{"compound": "a shorted capacitor of polar (Pca21) Hf0.5Zr0.5O2 (001) between Si-ended CoSi2(001) electrodes", "system": "8 cation planes thick, ordered alloy, fluorite-type CoSi2 strained to fit the film, abrupt single-domain model, polarization counted from cubic fluorite, with 1/2 F added for each outermost cation at its top interface, polarized toward the top interface", "method": "LDA on r²SCAN+rVV10 geometries", "remark": "not checked against measurements; the electrode is strained by up to 5.1%; includes any change in the interface's reconstruction", "energy change from the stoichiometric interface (relative to F2 at 0 K, uncorrected) [eV per F added]": -3.65}
{"compound": "the reaction Hf(CH2)* → Hf* + CH2* on Si-terminated HfSi(210) (axes b < c < a)", "method": "optB88-vdW//rev-vdW-DF2", "remark": "this method puts whole depositions too far uphill", "reaction energy for separately adsorbed reactants and products [eV]": 0.43}
{"compound": "amorphous In-Zn oxide (In:Zn = 1:3)", "system": "Zn atom (bonded to 4 O at 1.90 to 2.03 Å) (the 3rd highest in coupling of 4 such), defect-free, quenched sample 5", "method": "LAK on r²SCAN geometries", "remark": "such values missed their lab check; a learned potential made the glass; the sign means little, as η is near 1", "⁶⁷Zn quadrupole coupling constant (C_Q) [MHz]": -22.5}
{"compound": "W", "space_group": "Im-3m, No. 229", "system": "kink in the [-111]-oriented step on the (211) surface, kinked (15 7 10) surface without reconstruction, kink separation 8.2 Å, terraces of width 11.7 Å, 7-coordinate tungsten atom counting bonds up to 3.28 Å", "method": "GGA-PBEsol", "outward displacement from the bulk position normal to the vicinal surface [Å]": -0.24, "average bond length change relative to bulk [%]": -4.0, "centre of gravity of the occupied d states referenced to the Fermi energy [eV]": -2.13}
{"compound": "amorphous InZnO_x (In/Zn = 1/5)", "system": "O atom (of a hydroxyl; neighbours Zn at 1.96 Å (which has 3 O), Zn at 2.02 Å (4 O), Zn at 2.04 Å (4 O); H at 1.026 Å; 1.03 Å from the defect) at an O vacancy holding two H (charge +2; as one H on metal and a hydroxyl; the missing O was bonded to 4 Zn; nearest metals Zn at 1.7 Å, Zn at 2.0 Å, Zn at 2.2 Å, Zn at 2.6 Å and In at 3.1 Å)", "method": "HSE06 ΔSCF on r²SCAN geometries", "remark": "a learned potential made the glass; includes a lasting rearrangement of the glass; without the cell's charged background, about 0.2 eV higher per unit of positive charge", "O 1s core-level binding energy shift relative to the O average in the defect-free film [eV]": 1.18}
{"compound": "uncoated RuAl(110) substrate", "system": "ordered monolayer of the phosphonic acid C12H27O3P (R-PO(OH)2 → RPO3H* + ½ H2, R = dodecyl), packing density 3.19 molecules/nm², 2 per supercell", "method": "optB88-vdW on rev-vdW-DF2 geometries", "remark": "not checked against measurements; r2SCAN+rVV10's magnetism here may be an artefact; noisy by about 0.05 eV", "work function of the surface without the monolayer [eV]": 4.92}
{"compound": "aqueous In–P oxidation reaction between H2O2 and the In(OH)2(H2O)–PH2 molecular cluster model of InP", "system": "2 additional explicit water molecules, 1 M etchant, stepwise oxidation", "method": "ωB97M-V/SMD//B3LYP-D4", "remark": "this method missed its lab check; B3LYP-D4 and ωB97M-V disagree, so the saddle may be misplaced; probably too high, as this functional overestimates saddles with a long O-O bond; the metal has fewer neighbors than in many solids, so may react far more easily than its film; the metal may hold too few waters; ωB97M-V's barriers on metals are below measured ones", "gas-phase electronic term ΔE‡_gas of the Gibbs energy of activation at 25 °C [kJ mol⁻¹]": 185.7, "ΔΔG‡_solv (continuum model, 25 °C) [kJ mol⁻¹]": -38.2, "ZPE correction to the activation free energy at 25 °C [kJ mol⁻¹]": -13.9, "thermal enthalpy contribution to ΔG‡ at 25 °C [kJ mol⁻¹]": 6.2, "entropic barrier −TΔS‡ at 25 °C [kJ mol⁻¹]": -16.0}
{"compound": "cleavage of Si2H6* into SiH3SiH2* and H* on the (100) face of Co/Si-terminated CoSi predosed with 0.6 iPr-dad per square nanometre", "system": "1.56 nm² cell, iPr-dad: 1,4-diisopropyl-1,4-diazabutadiene", "method": "optB88-vdW//rev-vdW-DF2", "remark": "not checked against measurements; it may split as it lands", "reaction energy for separately adsorbed reactants and products [eV]": -0.53}
{"compound": "an O vacancy in amorphous In-W oxide (In:W = 5:1)", "system": "23 sampled sites that can trap electrons, Fermi level at the conduction band minimum", "method": "DD-PBE0", "remark": "a learned potential made the glass; not checked against measurements; single trapped electrons weren't searched, and may be lower in hybrids", "sites stable in the 0 charge state, as a share of all sites [%]": 65, "sites stable in the +2 charge state, as a share of all sites [%]": 35}
{"compound": "gallium antimonide (GaSb)", "space_group": "F-43m, No. 216", "system": "Ga recoil, PKA coordinated by 4 Sb, 144-atom supercell, 0 K, recoil direction [-1 -0.72 0.65], 11° from the direction to a bonded neighbor, impact parameter 0.5 Å with the Sb atom 2.6 Å ahead", "method": "r²SCAN molecular dynamics", "maximum PKA displacement at a recoil energy of 6.91 eV [Å]": 0.89, "maximum PKA displacement at a recoil energy of 8.29 eV [Å]": 0.95, "maximum PKA displacement at a recoil energy of 9.95 eV [Å]": 1.01, "maximum PKA displacement at a recoil energy of 11.9 eV [Å]": 2.81, "maximum PKA displacement at a recoil energy of 17.2 eV [Å]": 4.50}
{"compound": "c-BN", "system": "Be substituting for B neighboring a N monovacancy (Be_B–V_N), charge +1, spin 1/2, about C3v symmetry, nucleus: N with 4 B at 1.49 to 1.61 Å, 1.49 Å from the atom with the most spin, mean of 3 alike", "method": "PBEsol on HSE06 geometries", "a_iso(¹⁴N) [MHz]": -0.53, "axial part b of the ¹⁴N hyperfine interaction (A∥ = a_iso + 2b) [MHz]": 1.18, "quadrupolar coupling constant CQ for nitrogen-14 [MHz]": -0.47, "atomic spin population (Voronoi partitioning) [electrons]": 0.018}
{"compound": "a-InGaZnO4 (6.9 OH/nm²)", "system": "band of the Ga-O stretch of OH bonded to Ga (one mode per cell) at the reacting site after the step O-H* + O-ZnEt* → (O)2Zn* + C2H6 (earlier: ZnEt2 binds at O-H and loses Et as C2H6), in-plane cell area of 1.2 nm²", "method": "rev-vdW-DF2", "remark": "such values missed their lab check in r2SCAN+rVV10; one small patch, and a learned potential made the glass; the product may have lower forms", "harmonic frequency [cm⁻¹]": 584}
{"compound": "wurtzite ZnO", "space_group": "P63mc", "system": "Sn on Zn's site next to interstitial H, net spin 0 μB at charge +3 and 1 μB at charge +2, in a metastable form at charge +3", "method": "r2SCAN meta-GGA", "remark": "one charge is never the lowest (negative U); the pair isn't bound at some charges", "generalized coordinate change ΔQ, charge states +3/+2 [amu^½ Å]": 6.52, "largest shift in atomic position between the relaxed +3 and +2 charge states [Å]": 1.39}
{"compound": "interstitial B inside the layer in free-standing monolayer 1T-PtSe2", "method": "dielectric-dependent range-separated hybrid r²SCAN", "remark": "such values missed their lab check", "donor level (0/+) above Ev [eV]": 0.69, "donor level (0/+) below Ec [eV]": 1.78, "charge-state transition energy E(+1/0) on the absolute vacuum scale [eV]": -5.75, "acceptor level (-/0) above Ev [eV]": 1.76, "acceptor level (-/0) below Ec [eV]": 0.71, "charge-state transition energy E(0/-1) on the absolute vacuum scale [eV]": -4.68}
{"compound": "α-Al2O3", "system": "Ge substituting for Al neighboring an O monovacancy (Ge_Al–V_O), overall spin moment 1 μB when the defect charge is -2, 0 μB when it is -3", "method": "r2SCAN meta-GGA", "remark": "the same atoms are lower as another defect; a lower electronic state was found; such values missed their lab check", "Franck–Condon relaxation energy in charge state -2 after a vertical transition from charge state -3 [eV]": 1.26, "Huang–Rhys factor S for relaxation in charge state -2 from the geometry of charge state -3": 26, "ħω_eff, charge state q = -2, along the -2/-3 configuration coordinate [meV]": 39, "Franck–Condon relaxation energy in charge state -3 after a vertical transition from charge state -2 [eV]": 1.31, "Huang–Rhys factor S for relaxation in charge state -3 from the geometry of charge state -2": 27, "ħω_eff, charge state q = -3, along the -2/-3 configuration coordinate [meV]": 39}
{"compound": "hexagonal GaN", "system": "Al substituting for Ga neighboring Fe substituting for Ga (Al_Ga–Fe_Ga), charge 0, spin 5/2, about C1 symmetry, nucleus: Al with 4 N at 1.89 to 1.91 Å, part of the defect, 3.18 Å from the atom with the most spin", "method": "HSE06 hybrid DFT", "remark": "the isotropic part lacks core polarization", "isotropic component of the aluminum-27 hyperfine interaction [MHz]": 2.42, "axial part b of the aluminum-27 hyperfine interaction (A∥ = A_iso + 2b) [MHz]": 0.63}